[ωB97X-D3(BJ)] gaseous CuF(dmap)⁻, singlet, anion of: (1-dimethylamino-2-propoxo)fluorocopper: Hirshfeld charge of the copper atom = 0.18 e, Hirshfeld charge of the fluorine atom = -0.55 e, Hirshfeld charge on the 1-dimethylamino-2-propoxo ligand = -0.63 e
[r2SCAN-D4//ωB97X-D3(BJ)] gas-phase dissociative ionization e⁻ + RhCp(py) → Rh(py)⁺ (rearranged) + Cp + 2 e⁻, py: pyridine (remark: not checked against measurements): thermodynamic energy threshold E_thr at 0 K = 10.11 eV
[HSE] BaMgSi (space group P4/nmm), r2SCAN structure (remark: its Fermi surface is small, so slight doping could change this greatly): specific Sharvin conductance, (001) plane = 0.0281 ×10¹⁵ S/m², specific Sharvin conductance, (100) plane = 0.0487 ×10¹⁵ S/m², specific Sharvin conductance, (110) plane = 0.0460 ×10¹⁵ S/m², specific Sharvin conductance, (101) plane = 0.0438 ×10¹⁵ S/m², specific Sharvin conductance, (111) plane = 0.0444 ×10¹⁵ S/m²
[DD-PBE0] molecular O2 interstitial defect in amorphous InZnO (In/Zn = 2/1), at a void-edge site hosting molecular O2 (S = 1) at q = 0, one O coordinated to In at 2.56 Å and the other to no metal (remark: a learned potential made the glass; not checked against measurements, and a related check on crystals missed; one site in one model): defect correlation energy U_eff = -0.29 eV
[r²SCAN] Sc3MgRu2 (space group P4/mmm) (remark: not checked against measurements): specific Sharvin conductance, (001) plane = 0.564 ×10¹⁵ S/m², specific Sharvin conductance, (100) plane = 0.524 ×10¹⁵ S/m², specific Sharvin conductance, (110) plane = 0.596 ×10¹⁵ S/m², specific Sharvin conductance, (101) plane = 0.573 ×10¹⁵ S/m², specific Sharvin conductance, (111) plane = 0.611 ×10¹⁵ S/m², ballistic conductance per area, mean over all planes = 0.612 ×10¹⁵ S/m²
[ωB97M-V//ωB97X-D3(BJ)] gas-phase dissociation NsBu2⁺ (rearranged) → CH3CH2CHNCH(CH3)CH2CH3⁺ + CH3, parent molecule: di-sec-butylaminyl radical (remark: not checked against measurements): energy change on dissociation at 0 K = 4.67 eV
[scalar-relativistic Hartree-Fock] Hg–Tl pair (neutral atoms, isolated), lowest electronic state found, unrestricted calculation (remark: unlike r2SCAN's): N↑ − N↓ at 1.6 Å separation = 3
[LAK on r2SCAN geometries] amorphous 5:1:3 indium-gallium-zinc oxide, In atom (bonded to 6 O; to 5 O without the defect; 2.72 Å from the defect) at interstitial H (charge -1; as a hydroxyl; nearest metals Zn at 2.4 Å, Zn at 2.4 Å, In at 2.7 Å, In at 2.7 Å and Ga at 2.7 Å) (remark: such values missed their lab check, which had only other elements; a learned potential made the glass; it may ionize in a larger cell; metals trap two of the electrons, and in HSE06 such forms are almost never as stable as charge +1; the sign means little, as η is near 1): ¹¹⁵In nuclear quadrupole coupling constant (C_Q) = 192 MHz
[HSE06 ΔSCF] SiO2/Si(001), O atom (bonded to 2 Si at 1.63 to 1.67 Å with an angle of 135°; 2.4 Å from the defect's centre; 0.4 Å into the Si from the interface) at an O vacancy (charge 0; 1.4 Å into the amorphous SiO2 from the interface) in a stack (remark: atoms' shifts narrowly missed their lab check; one small model of the interface; includes this model's interface dipole): EB − ⟨EB⟩ for O 1s (average taken inside the amorphous SiO2 without the defect) = -1.45 eV
[r²SCAN] 180° domain wall on (11-20) in R3c LiTaO3, Y wall, +2% biaxial strain perpendicular to the polar axis (remark: not checked against measurements): domain wall energy density = 73.2 mJ/m², domain-wall migration barrier per unit area = 17.5 mJ/m², ΔP between the adjacent domains = 114.5 μC/cm2
[harmonic transition-state theory on r2SCAN+rVV10//rev-vdW-DF2] the reaction CH3C(CH2)OH* → CH2C(CH2)OH* + H* on Ni(111) (remark: the same calculation in rev-vdW-DF2 missed its lab check on barriers): log₁₀ of the forward rate constant kf (s⁻¹) at 200 °C = 6.5, log₁₀ of the forward rate constant kf (s⁻¹) at 300 °C = 7.6, log₁₀ of the forward rate constant kf (s⁻¹) at 400 °C = 8.4, log10 of the reverse rate coefficient in s⁻¹ per surface site at 300 °C, for unit coverages of the reacting species = 4.1, log10 of the reactive sticking probability at 300 °C = 0.0
[ωB97M-V//r2SCAN+rVV10] NH3 on hydroxylated wz-ZnO(10-10) (3.0 terminal OH, 3.0 bridging OH, 3.0 H2O per nm²), molecular adsorbate, areal density 0.75 nm⁻² (remark: not checked against measurements): binding energy to the surface (negative if bound) = -0.46 eV
[GGA-PBEsol] Al3Ti (space group I4/mmm), randomly placed Al atoms on Ti sites, D022 structure, 6.2 per 100 lattice sites, or 25% of the Ti sites: volumetric mass density = 3.25 g cm⁻³, volumetric strain with respect to the ideal crystal with an equal number of sites (error bar of at least 0.5 percentage points) = 1.3 %
[rev-vdW-DF2] fragmentation of surface-bound Al(CH3CH(CH2)CH3)2I into the adsorbates Al(CH3CH(CH2)CH3)I and CH3CH(CH2)CH3 on γ-TiAl(110) terminated by aluminum (remark: this method missed its lab check): activation energy (Ea) relative to the adsorbed reactant state = 0.01 eV, transition-state level on the energy profile, with the gas-phase reactant as zero = -1.54 eV
[ωB97M-V//ωB97X-D3(BJ)] gaseous Ru(allyl)(CO)3, name: (allyl)tricarbonylruthenium: E(cation, optimized) − E(cation, neutral geometry) = -0.66 eV, change in anion energy upon geometry optimization from the neutral structure = -0.40 eV
[r2SCAN+rVV10] clean Mo(110) surface, reaction SiMe2(NMe2)2 → C6H17N2Si* + H* (by C-H scission; SiMe2(NMe2)2 = bis(dimethylamino)dimethylsilane), in-plane cell area 1.12 nm² (remark: this method missed its lab check on barriers; crowded by its periodic images): activation barrier relative to the adsorbed state = 0.31 eV
[r2SCAN+rVV10] freestanding AlN thin film with (0001) orientation and 6 cation layers derived from the wurtzite structure (P63mc), without adsorbed species (remark: not checked against measurements; it may have no barrier to the lower form; only metastable): interlayer spacing between cation layers 1 and 2 (numbered from the positively polarized surface) = 2.490 angstrom, interlayer spacing between cation layers 2 and 3 (numbered from the positively polarized surface) = 2.445 angstrom, interlayer spacing between cation layers 3 and 4 (numbered from the positively polarized surface) = 2.444 angstrom, interlayer spacing between cation layers 4 and 5 (numbered from the positively polarized surface) = 2.450 angstrom, interlayer spacing between cation layers 5 and 6 (numbered from the positively polarized surface) = 2.441 angstrom
[LAK on r2SCAN geometries] amorphous 10:1:1 indium-gallium-zinc oxide, In atom (neighbours O at 2.08, 2.19, 2.23, 2.27 and 2.34 Å; H at 1.84 Å; nearest metal In at 3.25 Å; 1.84 Å from the defect) at interstitial H (charge -1; as H on metal; nearest metals In at 1.8 Å, In at 2.1 Å, In at 2.8 Å, In at 2.8 Å and In at 2.8 Å) (remark: such values missed their lab check, which had only other elements; a learned potential made the glass; usually not the lowest form at this charge): ¹¹⁵In nuclear quadrupole coupling constant (C_Q) = -280 MHz, asymmetry ηQ of the quadrupole coupling tensor = 0.45
[ωB97M-V//PBE0-D3(BJ)] gas-phase reaction SnH3Et → SnH3 + Et: DH_298 (bond dissociation enthalpy) = 267.8 kJ mol⁻¹, Gibbs energy change on reaction at 298 K and 1 bar = 217 kJ mol⁻¹, Gibbs energy change on reaction at 500 K and 1 bar = 182 kJ mol⁻¹, Gibbs energy change on reaction at 700 K and 1 bar = 147 kJ mol⁻¹
[r2SCAN+rVV10] surface-hydroxylated α-Al2O3(0001) with bridge-bonded OH at an areal density of 15.3 nm⁻², band of the O-H stretch of OH bonded to two Al (the higher in wavenumber of 2 such; 3 modes per cell) at the reacting site before the step O-H* + SiMe3(NMe2) → O-SiMe3* + HNMe2, 1.4 nm² per periodic cell: mean bond distance of the stretching bonds = 0.957 angstrom, Cartesian harmonic force constant k coupling the two atoms along their bond = 51.1 eV/Å²
[r2SCAN+rVV10] monoclinic (P21/c) ZrO2 with Li on 6.25% of the cation sites and compensating vacancies on 4.69% of the O sites, stress-free, one quasi-random Zr30Li2O61 cell (remark: not checked against measurements): min(apc, bpc, cpc) = 5.148 angstrom, intermediate pseudocubic lattice parameter = 5.176 angstrom, pseudocubic long-axis length = 5.317 angstrom
[PBEsol + Boltzmann transport with a constant mean free path] SrAuCd (space group Pnma), at the r2SCAN equilibrium geometry, lattice constants ordered b < a < c (remark: the same calculation in r2SCAN missed its lab check): apparent carrier concentration from the magnitude of the mean Hall coefficient at 295 K = 3.89 ×10²² cm⁻³, Hall-effect mobility at 295 K per nm of carrier mean free path = 0.880 cm2/V·s
[DD-PBE0 on HSE06 geometries] beta-Ga2O3 (space group C2/m), (F_{O}–N_{O}) defect complex, charge +1, spin 1/2, on the O site with 3 Ga at a mean 1.91 Å and the O site with 3 Ga at a mean 1.87 Å, about C1 symmetry, nucleus: Ga with 3 O at 1.83 to 1.86 Å and 1 N at 1.89 Å, 1.89 Å from the atom with the most spin: nuclear quadrupole coupling constant (NQCC) of gallium-69 = 14.6 MHz, net unpaired spin inside the atomic Voronoi polyhedron = -0.001 electrons
[GGA-PBEsol] polar orthorhombic (Pca21) Hf0.5Zr0.5O2 with Al on 6.25% of the cation sites and compensating vacancies on 1.56% of the O sites, (111) film at +1% biaxial strain, one quasi-random Hf15Zr15Al2O63 cell, uniform polarization reversal through the tetragonal structure (remark: the same calculation in r2SCAN+rVV10 missed its lab check; the tetragonal structure is distorted; real films switch at far lower fields): intrinsic coercive field for forward switching, from the steepest slope of the energy path = 9.0 MV/cm, intrinsic coercive field from max. dE/dP along the path, backward switching = 5.1 MV/cm
[PBE0-D3(BJ)] gas-phase reaction AlH3 → AlH + H2: modulus of the imaginary harmonic frequency of the transition structure = 1210 cm^-1, shortest Al-H distance in the transition state (breaking bond) = 1.582 Å, longest Al-H distance in the transition state (breaking bond) = 1.779 Å, transition-state H–H distance for the bond being formed = 1.46 angstrom
[PBE0-D3(BJ)] gas-phase reaction SeH(OtBu) → SeH(OH) + Me2C=CH2: absolute wavenumber of the transition state's imaginary normal mode = 1218 cm^-1, breaking C-H bond length in the transition state = 1.294 angstrom, breaking O-C bond length in the transition state = 2.143 angstrom, O···H separation in the TS structure for the nascent bond = 1.321 angstrom
[ωB97M-V//ωB97X-D3(BJ)] Cl⁻ formation from gaseous AuCl(N2) by electron-induced ion-pair dissociation, leaving a rearranged Au(N2)⁺ fragment (remark: not checked against measurements): thermodynamic energy threshold E_thr at 0 K = 8.37 eV
[optB88-vdW//rev-vdW-DF2] CH2CHCHC adsorbate on NbSi2(10-12), Si-terminated (remark: the same calculation in rev-vdW-DF2 missed its lab check): ΔE_form (ref. CH4(g) and H2(g)) = 3.68 eV
[LAK] stack of amorphous HfO2 between W(110) electrodes with 6.2 extra O atoms/nm², interface (2) (remark: one small model of the interface; the same calculation in HSE06 failed its lab check): oxide conduction band minimum relative to the Fermi level = 1.02 eV
[ωB97M-V//ωB97X-D3(BJ)] dissociation of an isolated TiI3 molecule into TiI2 and I⁻ upon capture of a free electron (remark: not checked against measurements): thermodynamic energy threshold E_thr at 0 K = -0.31 eV
[r²SCAN] wurtzite GaN co-doped with Li (12.5% of cation sites) and Ti (25% of cation sites), fully relaxed, single Ga30Ti12Li6N48 SQS, single domain (remark: not checked against measurements): stiffness coefficient C11 = 276 GPa, stiffness coefficient C12 = 121 GPa, stiffness coefficient C13 = 101 GPa, stiffness coefficient C33 = 236 GPa, stiffness coefficient C44 = 78 GPa
[rev-vdW-DF2] SiI adsorbate on CoSi2(111), Si-terminated (remark: this method missed its lab check): formation energy relative to SiH4(g), HI(g) and H2(g) = -1.53 eV